crystal & space group & case & functional & remark & result \\
\hline
hexagonal GaN & - & pair made of P on the N site and F at an interstitial site, charge +3, C1 symmetry, local vibrational mode: the 4th highest of 5, mainly a stretch of Ga-F, in a phonon gap & r2SCAN meta-GGA & the structure may be metastable in r2SCAN & share of the mode's kinetic energy (on the defect's F) 0.61; share of the mode's kinetic energy (on an N 1.71 Å from the defect's P) 0.12; share of the mode's kinetic energy (on the defect's P) 0.09; share of the mode's kinetic energy (on a Ga 1.93 Å from the defect's F) 0.05; angle of the motion from the c axis (for the defect's F) 75 degrees \\
zinc-blende AlAs & No. 216 & pair made of Be on the Al site and an As vacancy defect, charge -1, Cs symmetry, local vibrational mode: the highest of 3 & r2SCAN meta-GGA & - & share of the mode's kinetic energy (on the defect's Be) 0.92; share of the mode's kinetic energy (on an As 2.22 Å from the defect's Be) 0.04; angle of the motion from a ⟨111⟩ direction (for the defect's Be) 19 degrees \\
monoclinic ZrO2 & No. 14 & pair made of C on the O site and Nb on the Zr site, charge +3, at a 3-fold site of O, C1 symmetry, local vibrational mode: the only one & r2SCAN meta-GGA & - & share of the mode's kinetic energy (on the defect's C) 0.76; share of the mode's kinetic energy (on an O 1.48 Å from the defect's C) 0.11; share of the mode's kinetic energy (on an O 1.50 Å from the defect's C) 0.07; share of the mode's kinetic energy (on a Nb 2.03 Å from the defect's C) 0.02 \\
zinc-blende InP & No. 216 & pair made of Be on the In site and O on the P site, charge 0, C3v symmetry, local vibrational mode: the highest of 8, 2-fold degenerate & r2SCAN meta-GGA & - & share of the mode's kinetic energy (on the defect's Be) 0.83; share of the mode's kinetic energy (on a P 2.17 Å from the defect's Be, the highest in share of 3 such) 0.06; share of the mode's kinetic energy (on a P 2.17 Å from the defect's Be, the 2nd highest in share of 3 such) 0.06; share of the mode's kinetic energy (on a P 2.17 Å from the defect's Be, the 3rd highest in share of 3 such) 0.06 \\
3C-SiC & No. 216 & pair made of antisite C on the Si sublattice and H at an interstitial site, 3C polytype, charge 0, C3v symmetry, local vibrational mode: the 5th highest of 5, mostly of atoms other than the defect's H and C, in a phonon gap & r2SCAN meta-GGA & - & share of the mode's kinetic energy (on a C 1.10 Å from the defect's H) 0.51; share of the mode's kinetic energy (on a nearby Si, the highest in share of 3 such) 0.07; share of the mode's kinetic energy (on a nearby Si, the 2nd highest in share of 3 such) 0.06; share of the mode's kinetic energy (on a nearby Si, the 3rd highest in share of 3 such) 0.06; share of the mode's kinetic energy (on the defect's C) 0.04; share of the mode's kinetic energy (on the defect's H) 0.04 \\
wurtzite AlN & - & pair made of Ga on the Al site and a N self-interstitial, charge -3, C1 but nearly Cs symmetry, local vibrational mode: the only one found about its light atoms, mainly a stretch of Al-N & r2SCAN meta-GGA & - & share of the mode's kinetic energy (on a nearby N, the highest in share of 3 such) 0.27; share of the mode's kinetic energy (on the defect's N) 0.26; share of the mode's kinetic energy (on a nearby N, the 2nd highest in share of 3 such) 0.25; share of the mode's kinetic energy (on an Al 1.79 Å from the defect's N) 0.05; share of the mode's kinetic energy (on a nearby N, the 3rd highest in share of 3 such) 0.03; angle of the motion from the c axis (for the defect's N) 44 degrees \\
zinc-blende GaAs & - & pair made of Mg on the Ga site and Li at an interstitial site, charge 0, C2v symmetry, local vibrational mode: the 2nd highest of 6 & r2SCAN meta-GGA & - & share of the mode's kinetic energy (on the defect's Li) 0.84; share of the mode's kinetic energy (on an As 2.49 Å from the defect's Li) 0.05; share of the mode's kinetic energy (on the defect's Mg) 0.03; share of the mode's kinetic energy (on an As 2.48 Å from the defect's Li) 0.03; angle of the motion from a ⟨110⟩ direction (for the defect's Li) 15 degrees \\
diamond-cubic Ge & No. 227 & pair made of Si on a lattice site and Si on a lattice site, at the measured lattice, charge 0, D3d symmetry, local vibrational mode: the 3rd highest of 3, shared by the defect's Si and Si, 2-fold degenerate & r2SCAN meta-GGA & - & share of the mode's kinetic energy (on a Ge 2.42 Å from the defect's Si, the 3rd highest in share of 4 such) 0.04; share of the mode's kinetic energy (on a Ge 2.42 Å from the defect's Si, the 4th highest in share of 4 such) 0.04 \\